Simulation summary

In the lab, HfO2 (phase not stated) shows a formation enthalpy of -271.1 kcal/mol, or -3.919 eV/atom (298 K). According to PBE, orthorhombic-I HfO2 (Pbca) (remark: doubtful: it includes the strain energy of another functional's geometry) has an E_f of -3.6 eV per atom.